* AlB2-type MgB2 [P6/mmm], Ga substituting for B, 1 in 48: DFT-LDA (remark: doubtful: it includes the strain energy of another functional's geometry) substitution energy E_sub 1.92 eV
* trigonal InSiTe3 [P-31m], Mg_In, 1 in 6: PBEsol+D3(BJ) (remark: doubtful: it includes the strain energy of another functional's geometry) substitution energy E_sub -0.68 eV
* tetragonal ScCoAl5 [P4/mmm], Au_Co, 1 in 4: DFT-LDA (remark: doubtful: it includes the strain energy of another functional's geometry) substitution energy E_sub 0.89 eV
* orthorhombic AgAlSSe [I212121], Mg_Al, 1 in 8: HSE06 hybrid DFT (remark: doubtful: it includes the strain energy of another functional's geometry) substitution energy E_sub 1.17 eV
* rhombohedral CdCN2 [R-3m], Mo_Cd, 1 in 8: vdW-DF-C09 (remark: doubtful: it includes the strain energy of another functional's geometry) substitution energy E_sub 1.39 eV
* orthorhombic MgLa2Zn3In4 [C222], Cd_In (site 2 of 3), 1 in 12: r²SCAN+rVV10+SOC substitution energy E_sub 0.31 eV
* cubic Au7Zn [Fm-3m], Hg_Zn, 1 in 4: WC (remark: doubtful: it includes the strain energy of another functional's geometry) substitution energy E_sub -0.03 eV
* rhombohedral P4N3Cl11 [R3], O_N, 1 in 6: HSE06 hybrid DFT (remark: doubtful: it relaxed to a cell whose proportions differ from the given one's by over 8%) substitution energy E_sub -0.95 eV
* cubic Nb6IrSn [Pm-3], Ga_Sn, 1 in 4: HSE06 hybrid DFT (remark: doubtful: it includes the strain energy of another functional's geometry) substitution energy E_sub -0.56 eV
* A15 Nb3Al, Pb_Nb, 1 in 24: MACE-MPA-0 (machine-learned potential) substitution energy E_sub 1.05 eV
* NbTi3O8 [Pmm2], F substituting for O (site 2 of 6), 1 in 16: r2SCAN meta-GGA substitution energy E_sub 0.56 eV
* HfTi4Te10 [P-3m1], As substituting for Te (site 5 of 5), 1 in 30: PET-OMat-S (machine-learned potential) (remark: doubtful: it includes the strain energy of another functional's geometry) substitution energy E_sub 0.75 eV
* delta′-NbN [P63/mmc], Ba substituting for Nb, 1 in 24: HSE06 hybrid DFT substitution energy E_sub 6.81 eV
* CdZn5S3Se3 [Cm], B substituting for Zn (site 3 of 5), 1 in 15: r²SCAN+D4 (remark: doubtful) substitution energy E_sub 3.70 eV
* monoclinic La4InGe [P21/m], Ba_La (next to 2 Ge and 1 In), 1 in 16: r2SCAN meta-GGA substitution energy E_sub 0.58 eV
* trigonal Zr6NO [P-31c], F_O, 1 in 4: HSE06 hybrid DFT substitution energy E_sub 1.84 eV
* tetragonal Ti2WAl [P4/mmm], Ga_Al, 1 in 8: DFT (PBEsol) substitution energy E_sub -0.25 eV
* MgRuNi2C [P4/mmm], Fe substituting for Ru, 1 in 6: r²SCAN+rVV10 substitution energy E_sub 0.60 eV
* trigonal Sc3RhGa3Si2 [P31m], Zr_Sc, 1 in 9: r²SCAN+D3(BJ)-ATM substitution energy E_sub 0.33 eV
* post-titanite CaGe2O5, Ni_Ge (6-fold site), 1 in 8: DFT (PBEsol) substitution energy E_sub 3.18 eV
* chalcopyrite AgInSe2, Cr_In, 1 in 8: DFT (PBEsol) substitution energy E_sub 1.32 eV
* MoSi2-type Ti2Pd, Pt_Ti, 1 in 18: DFT (PBEsol) substitution energy E_sub -0.36 eV
* monoclinic MgLa2Y [C2/m], Cd_Mg, 1 in 8: r²SCAN+SOC (remark: doubtful: it includes the strain energy of another functional's geometry) substitution energy E_sub -0.53 eV
* Ti2CN [P3m1], Hf substituting for Ti (site 6 of 6), 1 in 24: MACE-MPA-0 (machine-learned potential) substitution energy E_sub -0.08 eV